Computed values

According to HSE06-D3(BJ)//r²SCAN+rVV10, the reaction Si-H* + Al(OiPr)3 → Si-Al(OiPr)2* + iPrOH (ligand exchange on a hydrogen-ended surface) on (2×1) dimer reconstruction of silicon (100) bearing one chemisorbed hydrogen atom on each dimer atom (calculated in a cell of 1.18 square nanometers) (remark: not checked against measurements) has an effective activation barrier E_eff (maximum height of any state above any preceding state, desorption included) of 1.21 eV.
According to RPBE//r²SCAN+rVV10, the ligand transfer F* + Zn(C2H5)2 → C2H5* + ZnF(C2H5), which hands C2H5 to a top Zr atom (originally bonded to 6 F) on ZrF4 (β polymorph), (-111) surface (simulation cell with a 1.80 nm² cross-section parallel to the surface) (remark: r2SCAN+rVV10 missed its lab check on barriers; a lower path may exist; the product has a lower form) has a max_(i<j) (E_j − E_i) along the reaction path, including desorption of 1.73 eV.
According to HSE06-D3(BJ)//r²SCAN+rVV10 with a ωB97M-V cluster correction, the etch step (*Ge)SiI3 + H(g) → *Ge• + SiHI3(g) (H• breaking the last Si-Ge back bond, from the Si side) on H-Ge(111) surface with each top Ge atom singly terminated (computational cell spanning 1.25 nm² in the surface plane) (remark: r2SCAN+rVV10 missed its lab check on barriers; a lower path may exist; any barrier to the etchant's arrival is left out; for an etchant aimed at that atom, though a free one may go elsewhere; semilocal DFT tends to lower or remove radicals' barriers) has a ΔE_overall (maximum of later-state minus earlier-state energy, incl. desorption) of 0.61 eV.
According to rev-vdW-DF2//r²SCAN+rVV10, the reaction O-H* + Ti(OiPr)4 → O-Ti(OiPr)3* + iPrOH (first ligand exchange) on hydroxylated (001) surface of anatase TiO2, bearing 4.7 terminal OH groups per square nanometre (cell cross-section 1.28 nm² parallel to the surface) (remark: r2SCAN+rVV10 missed its lab check on barriers; a barrierless path may exist; a lower path may exist; the path ends above the lowest product, and the step's own rise may be far lower) has a ΔE‡_overall, largest rise from any state to a subsequent one, desorption step included of 0.91 eV.
At the rev-vdW-DF2//r²SCAN+rVV10 level, the ligand transfer F* + Al(CH3)3 → CH3* + AlF(CH3)2, which hands CH3 to a top Zn atom (originally bonded to 4 F and 1 O) on (10-10) surface of fluorinated wurtzite-type ZnO, 11.9 F atoms/nm² (simulation cell with a 1.34 nm² cross-section parallel to the surface) (remark: r2SCAN+rVV10 missed its lab check on barriers; a higher saddle may lie on the way; a lower path may exist; a more strongly bound state lies off this path; the saddle may be that of another motion; the surface is metastable, as it has a lower form) shows a max_(i<j) (E_j − E_i) along the reaction path, including desorption of 1.26 eV.
According to rev-vdW-DF2, inward diffusion of N at the stepped Ru(10-15) surface (the most weakly bound atom of an adsorbed layer of 9.9 N atoms/nm² (10 per cell), with the others left on the surface, from its most stable site on the surface to that up to 2.15 Å deep) (remark: not checked against measurements; metastable, as a structure with two adatoms bonded lies lower; the saddle leads to a state with another adatom moved) has an overall activation energy (no ZPE) of 1.57 eV.
According to rev-vdW-DF2, outward diffusion of O at the Ir(100) surface (1.7 O atoms/nm², from its most stable site up to 2.15 Å deep to that on the surface) (remark: this method missed its lab check; the real surface reconstructs, unlike this one) has an overall activation energy (no ZPE) of 0.16 eV, a ΔZPE‡ of -0.03 eV and an attempt frequency ν_0 (T = 300 °C) of 8.4e+12 s⁻¹.
According to ωB97M-V//r²SCAN+rVV10, the reaction Ru(chd)(CO)3 → Ru(chd)(CO)2* + CO (neutral ligand's displacement; chd = 1,3-cyclohexadiene) on hydroxylated α-Al2O3(0001) with 15.3 bridging OH/nm² (cell cross-section 1.37 nm² parallel to the surface) (remark: not checked against measurements; a higher saddle may lie on the way; a lower path may exist; the path ends above the lowest product, and the step's own rise may be far lower; the saddle may be that of another motion) has a ΔE‡_overall, largest rise from any state to a subsequent one, desorption step included of 1.96 eV.
According to rev-vdW-DF2, inward C diffusion at Mo(100) (carbon coverage 1.3 nm⁻², from the most favorable site on the surface to the most favorable one at most 2.15 Å beneath it) (remark: this method missed its lab check) has an overall activation energy (no ZPE) of 3.82 eV, a ΔZPE‡ of -0.02 eV and an attempt frequency ν_0 (T = 300 °C) of 7.8e+12 s⁻¹.
According to RPBE on rescaled rev-vdW-DF2 geometries, inward diffusion of N at the Si-terminated hexagonal MoSi2(10-11) surface (weakest-bound N_ads of 7 per cell (9.8 atoms nm⁻²), starting in the first 2.15 Å below the surface and ending 2.15–4.3 Å below it, both at minimum-energy sites, coadsorbates staying on the surface) (remark: not checked against measurements; the layer reconstructs the surface, and other reconstructions may be lower; a whole plane shifted sideways, so it may depend on the slab's size) has an overall activation energy (no ZPE) of 2.61 eV.
According to HSE06-D3(BJ)//r²SCAN+rVV10, the etch step (*O)3Si(CH3) + HF(g) + H2O(g) → (*O)2SiF(CH3) + *OH + H2O(g) (HF breaking the Si-O back bond, with H2O as the proton's relay) on (101) face of α-cristobalite SiO2 carrying 4.9 Si-CH3 per nm² (computational cell spanning 1.63 nm² in the surface plane) (remark: r2SCAN+rVV10 missed its lab check on barriers; a better way to the gas may need less) has a ΔE_overall (maximum of later-state minus earlier-state energy, incl. desorption) of 1.46 eV.
According to rev-vdW-DF2, O diffusion into the Ni/Si-terminated NiSi(010) surface (b < a < c setting, 1.7 O/nm², from the most stable surface site to the most stable site within 2.15 Å of the surface) (remark: not checked against measurements; a whole plane shifted sideways, so it may depend on the slab's size; a lower route may have been missed) has an overall activation energy (no ZPE) of 3.46 eV.